At the AM05 level, NiCu₃Sb₃As₅ (space group Pm) shows a density of states within about 0.4 eV of the Fermi level of 0.449 states/eV per atom.
According to PBEsol, VHfO₄ (space group I4̄m2) (spins antiparallel between neighbouring (101) planes) (remark: doubtful) has a density of states within about 0.4 eV of the Fermi level of 0.420 states/eV per atom.
According to PBEsol, Ga₂NSb (space group Pm) has a density of states within about 0.4 eV of the Fermi level of 0.244 states/eV per atom.
At the WC level, MoFeCu2 (space group Pmmm) shows a density of states within about 0.4 eV of the Fermi level of 0.780 states/eV per atom and a largest spin moment on one atom of 1.850 μB.
At the PBE level, Mo₂TaC₃ (space group P6̄m2) (uniaxially strained by +1.6% along [0001]) shows a density of states within about 0.4 eV of the Fermi level of 0.406 states/eV per atom, an energy relative to the unstrained cell of 6.119 meV/atom and a uniaxial stress, positive in tension of 11.31 GPa.
According to PBEsol, TaSi₂C₃ (space group P3m1) (remark: doubtful) has a density of states within about 0.4 eV of the Fermi level of 0.202 states/eV per atom.
According to AM05, Mo₃ZrN₄ (space group P6̄m2) (ordering with P3m1 symmetry, 6% of pairs unlike) has a density of states within about 0.4 eV of the Fermi level of 0.434 states/eV per atom.
At the r²SCAN level, cementite-type Pd₃P (uniaxial strain ∥ [010]: +1.6%, transverse dimensions constant) shows a density of states within about 0.4 eV of the Fermi level of 0.364 states/eV per atom, an energy relative to the unstrained cell of 2.431 meV/atom and a uniaxial stress, positive in tension of 3.271 GPa.
At the PBE level, Pd₇IrGe₂Si₆ (space group Pm) shows a density of states within about 0.4 eV of the Fermi level of 0.270 states/eV per atom.
At the PBEsol level, Nb₂Zr₄CN₅ (space group Pm) (biaxially strained by +2% in the (100) plane, cell otherwise fixed) shows a density of states within about 0.4 eV of the Fermi level of 0.357 states/eV per atom, an energy relative to the unstrained cell of 18.10 meV/atom and a mean in-plane stress, positive in tension of 12.24 GPa.
At the BLYP level, Ni₃CoSi₈ (space group R3̄m) shows a density of states within about 0.4 eV of the Fermi level of 0.228 states/eV per atom.
According to PBE, PtNi6CuAl8 (space group Pmmm) has a density of states within about 0.4 eV of the Fermi level of 0.353 states/eV per atom.
At the LDA level, InCuAg₂ (space group P3m1) (at p = 6 GPa) shows a density of states within about 0.4 eV of the Fermi level of 0.296 states/eV per atom.
At the PBEsol level, WTiO4 (space group Pmn21) (at 8 GPa) shows a density of states within about 0.4 eV of the Fermi level of 0.412 states/eV per atom.
According to WC, Ir₃La (space group R3̄m) (at p = 12 GPa) has a density of states within about 0.4 eV of the Fermi level of 0.848 states/eV per atom.
According to r²SCAN, Al₇Au₃La (space group R3̄c) has a density of states within about 0.4 eV of the Fermi level of 0.182 states/eV per atom.